DFT results

| Crystal | Case | Functional | Remark | Bader charge of the reacting Cu atom at the transition state [e] |
|---|---|---|---|---|
| bare Pt(111) | reaction Cu(acac)2 → Cu(acac)* + acac* (dissociative adsorption), 1.07 nm² cell | r²SCAN+rVV10 | crowded by its periodic images; its electronic state is in doubt; the saddle covers only a later part of the step | 0.77 |